Computed values

r2SCAN meta-GGA gives GaSb3(PO4)6 (space group R3) a maximum longitudinal piezoelectric modulus e of 0.08 C m⁻², a max. longitudinal piezo coefficient d of 0.5 pC/N, a maximum shear piezoelectric coefficient d of 0.6 pC/N, a hydrostatic d coefficient magnitude of 0.9 pC/N, a highest longitudinal piezoelectric coefficient g of 8.4 mV m/N and a square of the maximum thickness-mode electromechanical coupling factor of 0.1 %. r²SCAN with spin–orbit coupling gives the bismuth magnesium telluride Bi2MgTe4 (space group R-3m, no. 166) (remark: The undoped crystal's own electrons and holes change the coefficient by 10 μV/K or more up to 10¹⁹ per cm³ at 600 K and up to 10²⁰ at 900 K, and the second set's often at heavier doping and lower temperature too. Those values, of which some even have their sign reversed, hang on the gap, and on giving electrons and holes the same relaxation time. r2SCAN usually makes a gap too narrow. HSE06 gives these bands a gap of 0.32 eV) an undoped conductivity σ divided by scattering time τ at 300 K of 0.0096 ×10¹⁸ per Ω m s, an undoped conductivity σ divided by scattering time τ at 600 K of 0.25 ×10¹⁸ per Ω m s and an undoped conductivity σ divided by scattering time τ at 900 K of 0.95 ×10¹⁸ per Ω m s. r2SCAN meta-GGA gives neodymium perchlorate (Nd(ClO4)3) (space group P63/m, no. 176) a maximum phonon frequency of 1309 1/cm, an average phonon frequency of 502 1/cm, a TD derived from the average phonon frequency of 964 K, a maximum phonon gap of 337 1/cm, a zero-point energy correction of 93.4 meV/atom and a specific heat at constant volume at 298 K of 0.576 J/g·K. r2SCAN meta-GGA gives the Ag 3d core level of silver thioarsenate (Ag3AsS4) (space group Pmn21, no. 31) (reference: silver, in space group 225) a BE relative to the VBM of 367.38 eV, a binding energy shift ΔEB of -0.92 eV, an initial-state CLS of -1.72 eV and a screening contribution to ΔEB of 0.80 eV.